Calculated properties

crystal  system  functional  remark  result
Ga replacing Si near the interface of SiO2 on the polar Al0.25Ga0.75N surfaces  within amorphous SiO2, 6.0 Å from interface 1 (Al0.25Ga0.75N (0001), metal face, against SiO2), 4 O neighbours at the site  HISS  one site in one model; involves a charge at which the stack's own anions bond to each other; the same calculation in HSE06 missed its lab check  E(+1/0) − EV, with EV of Al0.25Ga0.75N 0.72 eV
nitrogen vacancy near the Al2O3/Al0.25Ga0.75N(0001) interface  6.1 Å inside Al0.25Ga0.75N from its N-polar (000-1) interface with Al2O3 (interface 2), bonded to 4 Ga  HISS  one site in one model; not converged with the cell's size; the same calculation in HSE06 missed its lab check  E(+3/+1) − EV, with EV of Al0.25Ga0.75N 1.43 eV